First-principles data

vdW-DF2 run on As4CdHgSr4 in Cm, +1% biaxial strain in the (001) plane finished: volume = 32 Å³ per atom